Computed values

Formula	System	Theory	Remark	d_O-Si [Å]	Substrate–adsorbate bond distance d(O–Nb) [Å]
amorphous SiO2 with 4.1 OH groups/nm²	surface O atom (bonded to Si, and to Nb of the adsorbate; 0.5 Å below the adsorbate-free surface's top heavy atom) beside the adsorbed product of the step O-H* + O-NbF4* → (O)2NbF3* + HF (earlier: NbF5 monomer binds at O-H and loses F as HF), at a coverage of 0.69/nm²	r2SCAN+rVV10	one small patch, and a learned potential made the glass; the surface is metastable, as it has a lower form; the product may have lower forms	1.62	1.88